First-principles data

We ran r2SCAN-D4/SMD//B3LYP-D4 on Si–O bond cleavage in Si(OSiH3)F2-OSiH3 (a cluster model of SiO2) by H3PO4 together with H3O⁺ in aqueous solution (3 further explicit waters, etchant at 1 mol/L, its parts already together, associative path) (remark: this method missed its lab check; in ωB97M-V/SMD it lies below a neighboring minimum, so is no barrier from that side) and found that its Gibbs free energy change from the isolated reactants to the second transition state (hydrogen transfer) at 25 °C is 49.3 kJ/mol.

We ran r2SCAN on HSE06 geometries on a defect pair of La substituting for Hf and a vacant O site in zircon-type HfSiO4 (charge -2, spin 1/2, about Cs symmetry) and found that its sum of Hf atomic spin populations is 0.42 electrons, its sum of La atomic spin populations is 0.18 electrons, its sum of O atomic spin populations is 0.25 electrons and its sum of Si atomic spin populations is 0.15 electrons.

We ran r²SCAN on Sb on Si's site next to interstitial Si in diamond cubic Si [Fd-3m] (net spin 0 μB at charge +3 and 1 μB at charge +2, in a metastable form at charge +2) (remark: the pair isn't bound at some charges; this method missed its lab check) and found that its transition level ε(2+/3+) measured from the VBM is 0.03 eV and its transition level ε(2+/3+) measured down from the CBM is 0.75 eV.

We ran HISS on a defect pair of N substituting for O and interstitial H in monoclinic InGaZnO4 [P2/m, No. 10] (with its cations ordered, on the O site with 2 Ga + 2 Zn neighbours at a mean 2.03 Å, net spin 1 μB at charge +3 and 0 μB at charge +2, in a metastable form at charge +2) (remark: one charge is never the lowest (negative U); the pair isn't bound at some charges; such values missed their lab check) and found that its E_rel (q = +3, from the q = +2 geometry) is 1.49 eV, its Huang–Rhys factor on the q = +3 potential energy surface, starting from the q = +2 structure is 51, its ħω_eff, charge state q = +3, along the +3/+2 configuration coordinate is 26 meV, its E_rel (q = +2, from the q = +3 geometry) is 1.66 eV, its Huang–Rhys factor on the q = +2 potential energy surface, starting from the q = +3 structure is 44 and its ħω_eff, charge state q = +2, along the +3/+2 configuration coordinate is 35 meV.

When an adlayer of CHC on Al-terminated Ni2Al3(10-11) (1.21 nm² cell) is calculated with rev-vdW-DF2, the work function Φ at 4.1 nm⁻² is 4.17 eV, the mean Bader partial charge summed over each adsorbate, at 4.1 adsorbates per square nanometer is -2.34 e, the work function Φ at 5.8 nm⁻² is 3.98 eV, the mean Bader partial charge summed over each adsorbate, at 5.8 adsorbates per square nanometer is -1.95 e, the work function Φ at 6.6 nm⁻² is 3.89 eV and the mean Bader partial charge summed over each adsorbate, at 6.6 adsorbates per square nanometer is -1.82 e.

We ran ωB97X-D3(BJ) on the transition state of the gas-phase abstraction Al(CH3CH(CH3)O)(CH3)2 + Cl → Al(CH3CH(CH3)O)(CH2)(CH3) + HCl (doublet path) and found that its absolute frequency of the imaginary mode is 215 1/cm, its bond length d_Al–Cl of the additional bond between the two reacting species is 2.68 Å, its Mayer bond order of the additional Al–Cl bond between the two reactants is 0.32, its sum of Hirshfeld charges on the atoms of the first reactant is 0.06 e and its fragment spin population of reactant 1 is 0.86.

When iron-doped GaN, rocksalt phase, doping level 4.17% of cation sites (stress-free, one quasi-random Ga46Fe2N48 cell) is calculated with r2SCAN+rVV10, the average QTAIM atomic charge of Ga is 1.76 e, the average QTAIM atomic charge of Fe is 1.62 e and the average QTAIM atomic charge of N is -1.76 e.

We ran HSE on a defect pair of substitutional Mg and substitutional O in diamond (C) (charge -1, spin 1/2, about Cs symmetry, nucleus: C with 4 C at 1.53 to 1.54 Å, 3.7 Å from the atom with the most spin, mean of 2 alike) and found that its ¹³C hyperfine A-tensor eigenvalue closest to zero is 10.4 MHz, its ¹³C hyperfine tensor eigenvalue with the second-largest absolute value is 10.6 MHz, its ¹³C hyperfine tensor eigenvalue with the largest absolute value is 14.9 MHz and its core-polarization contribution to the ¹³C isotropic hyperfine coupling constant is -0.94 MHz.

When an ordered monolayer of the thiol C11H22S (R-SH → RS* + ½ H2, R = undec-10-enyl) on bare (111)-oriented aluminum surface is calculated with BEEF-vdW on rev-vdW-DF2 geometries (remark: not checked against measurements; a thicker slab binds a little more weakly; a small difference, which magnifies errors), the reaction energy ΔEr per molecule inserted into the monolayer (from 3.63 to 4.15 molecules/nm², negative if downhill) is -1.3 eV and the reaction energy ΔEr per molecule inserted into the monolayer (from 4.15 to 4.84 molecules/nm², negative if downhill) is -0.6 eV.

We ran r2SCAN + T-matrix and Boltzmann transport on Ir on Al's site in wurtzite AlN [P63mc] (charge -1, 3 unpaired electrons, no free-carrier scattering, 1e20 defects/cm³, averaged over directions) (remark: this method missed its lab check on dopants that give free carriers; leaves out scattering by the defect's spin or reorientation) and found that its κL (300 K, defect mass perturbation only) is 120 W m-1 K-1.

When vacancy-mediated Co diffusion in cubic IrAl [Pm-3m, No. 221] (on Al's site, paired with a vacancy of Al) is calculated with r²SCAN (remark: not checked against measurements; the ideal crystal is unstable in this method; activation energies built on it missed their lab check), the migration energy for three-dimensional diffusion is 2.65 eV and the E_saddle,max (solute hops) − E_min (solute–vacancy pair) is 2.65 eV.

When a Zn atom (bonded to 4 O; 3.78 Å from the defect) at an O vacancy (charge 0; the missing O was bonded to 2 In and 2 Zn; nearest metals In at 1.7 Å, Zn at 2.1 Å, Zn at 2.4 Å, In at 2.6 Å and Zn at 3.2 Å) in amorphous In-Zn oxide (In:Zn = 1:2) is calculated with r²SCAN (remark: not checked against measurements; a learned potential made the glass; it may ionize in a larger cell; with the core hole its sign may differ), the Zn 1s binding energy shift without final-state effects, relative to the Zn average in the defect-free film is 0.10 eV and the initial-state Zn 1s core-level shift (CLS) from the same atom's binding energy in the pristine structure is 0.02 eV.

We ran PBEsol on r2SCAN geometries on tin in place of an titanium atom in amorphous Ti38B25N37 (mean over sites) (remark: not checked against measurements; a learned potential made the glass) and found that its E_f of the substitutional defect relative to bulk Sn and bulk Ti is 4.62 eV.

We ran optB86b-vdW on r2SCAN geometries on Ta migration by the vacancy mechanism in W2C [P-31m] (on W's site, paired with a vacancy of W) (remark: the same calculation in r2SCAN missed its lab check) and found that its Q at fixed vacancy concentration is 2.97 eV.

We ran rev-vdW-DF2 on In_Ti in TiSi2(131) (C54 phase, Si/Ti termination, site depth 4.6 Å) (axes a < b < c) and found that its height of In relative to the top atomic plane of the clean surface is -4.49 Å, its off-site displacement of In is 0.11 Å, its distance between In and the closest Si atom is 2.72 Å, its distance between In and the closest Ti atom is 3.19 Å, its Bader charge of the indium atom is 0.25 e and its largest atomic displacement in the host lattice is 0.35 Å.

We ran GGA-PBEsol on a W adatom on Zr(0001) (remark: functionals disagree on its spin) and found that its place-exchange energy with a surface atom is -1.653 eV.